Computed values

Task: estimate the rSCAN result for a neutral Ti-on-Mo antisite in TiMoMn4 (space group F-43m) (24-atom cell).
Answer: density of states within about 0.4 eV of the Fermi level 1.362 states/eV per atom

Q: What does r²SCAN-L give for Ge₄Ir₃La₂Rh (space group P4̄m2, tetragonal)?
A: The density of states within about 0.4 eV of the Fermi level is 0.548 states/eV per atom.

Q: What does vdW-DF3-opt1 give for a vanadium dopant on a Ti site in BNi₂Rh₄Ti₂ (space group I4/mmm, tetragonal) (1 in 8)?
A: The density of states within about 0.4 eV of the Fermi level is 0.588 states/eV per atom.

Task: estimate the PBEsol result for a Pd dopant on a Ni site in BCo₂Ni (space group C2, monoclinic) (1 in 8).
Answer: density of states within about 0.4 eV of the Fermi level 1.019 states/eV per atom, spin polarisation near the Fermi level -49.81 %, net spin moment of the cell 20.4 μB and largest spin moment on one atom 1.526 μB

Q: What does r²SCAN give for a Cd dopant on an Au site in Au₃In₃Pd₂ (space group P31m, trigonal) (1 in 9) (remark: doubtful)?
A: The density of states within about 0.4 eV of the Fermi level is 0.244 states/eV per atom.

Task: estimate the r²SCAN result for F substituting for B in La3Rh9B2Sb (space group P-3m1) (1 in 4).
Answer: density of states within about 0.4 eV of the Fermi level 0.682 states/eV per atom

Task: estimate the optPBE-vdW result for a Zn dopant on an Al site (next to 6 Al and 6 Co) in AlCo₂Ni (space group R3m, rhombohedral) (12.5% Zn).
Answer: density of states within about 0.4 eV of the Fermi level 1.048 states/eV per atom, spin polarisation near the Fermi level -44.34 %, net spin moment of the cell 24.14 μB and largest spin moment on one atom 1.639 μB

Q: What does HSEsol give for a neutral H interstitial in ThRuSi3 (space group I4mm) (25-atom cell)?
A: The density of states within about 0.4 eV of the Fermi level is 0.278 states/eV per atom.

Task: estimate the vdW-DF-C09 result for AsNi₂PRh₂ (space group P4mm, tetragonal).
Answer: density of states within about 0.4 eV of the Fermi level 0.246 states/eV per atom

Task: estimate the r²SCAN result for Au₂NiZn (space group P4/mmm, tetragonal) (remark: doubtful).
Answer: density of states within about 0.4 eV of the Fermi level 0.425 states/eV per atom

Q: What does HSE06 give for Bi substituting for Sn in Sc4RuRh2Sn (space group R-3m) (1 in 4)?
A: The density of states within about 0.4 eV of the Fermi level is 0.350 states/eV per atom.

Task: estimate the SCAN+rVV10 result for a W dopant on a vanadium site in GaRuV (space group I4mm, tetragonal) (1 in 9).
Answer: density of states within about 0.4 eV of the Fermi level 0.557 states/eV per atom

Q: What does r²SCAN+rVV10 give for a Pd dopant on a Rh site in IrPtRhY₃Zn₃ (space group P3, trigonal) (1 in 6)?
A: The density of states within about 0.4 eV of the Fermi level is 0.528 states/eV per atom.

Q: What does BEEF-vdW give for Ti substituting for Nb in Nb3In (space group Pm-3n) (1 in 24) (remark: doubtful: the cells may differ in a second way, such as a distortion that only some of them made, so their differences needn't come from the stated change)?
A: The density of states within about 0.4 eV of the Fermi level is 1.265 states/eV per atom.

Q: What does HSE06 give for a Ga dopant on a Si site in γ-Nb₅Si₃ (1 in 12) (remark: doubtful: the cells may differ in a second way, such as a distortion that only some of them made, so their differences needn't come from the stated change)?
A: The density of states within about 0.4 eV of the Fermi level is 0.391 states/eV per atom.

Q: What does vdW-DF2 give for a Sc dopant on a Zr site in Pt₂Se₄Te₂Zr (space group P3m1, trigonal) (1 in 4)?
A: The density of states within about 0.4 eV of the Fermi level is 0.235 states/eV per atom.

Q: What does PBEsol give for Bi2Te3-type In₂Te₃?
A: The density of states within about 0.4 eV of the Fermi level is 0.370 states/eV per atom.

Q: What does r²SCAN+rVV10 give for Pt₂Sn₃ (space group P6₃/mmc, hexagonal)?
A: The density of states within about 0.4 eV of the Fermi level is 0.306 states/eV per atom.

Q: What does PBEsol give for neutral Ca on the Mg site (12-fold site) in CaCu₆Mg₆ (space group P6/mmm, hexagonal) (39-atom cell)?
A: The density of states within about 0.4 eV of the Fermi level is 0.439 states/eV per atom.

Task: estimate the HSE12s result for a neutral Nb-on-Sn antisite (10-fold site) in NbSn5 (space group Pmma) (24-atom cell).
Answer: density of states within about 0.4 eV of the Fermi level 0.393 states/eV per atom

Task: estimate the r²SCAN+rVV10 result for Sc3Ru2Ni (space group P4/mmm).
Answer: density of states within about 0.4 eV of the Fermi level 0.499 states/eV per atom

Task: estimate the rMS-RPBEl result for a neutral missing Mg atom (next to 8 Ca and 6 Mg) in AlCa₃Mg₂ (space group P2/m, monoclinic) (48-atom cell).
Answer: density of states within about 0.4 eV of the Fermi level 0.663 states/eV per atom

Task: estimate the r²SCAN+D3(BJ) result for neutral Ag on the Sn site (site 5 of 5) in AgAu₄Cu₂Sn₅ (space group P3m1, trigonal) (36-atom cell).
Answer: density of states within about 0.4 eV of the Fermi level 0.348 states/eV per atom

Q: What does PBEsol give for a Pb dopant on an Ag site in L1₂-ordered AgPt₃ (25% Pb)?
A: The density of states within about 0.4 eV of the Fermi level is 0.890 states/eV per atom.